Computed values

crystal & symmetry & system & theory & result \\
\hline
La6SnGe2S14 & P3 & - & HSE06 & theoretical bandgap 1.46 eV \\
AgBe2GaTe4 & I-4 & point defect H_i & the study of a defect (r2SCAN, against HSE06's band edges) & defect formation energy at mid-gap under the most favorable growth conditions 1.97 eV \\
BiCuS2 & Pnma & - & the study of doping limits (r2SCAN, against HSE06's band edges) & E_pin(p-type) − E_VBM -0.02 eV; n-type doping limit below the conduction band minimum 0.29 eV \\
RuIr3Te8 & P-3m1 & - & r2SCAN & net magnetization 0.00 μB per atom \\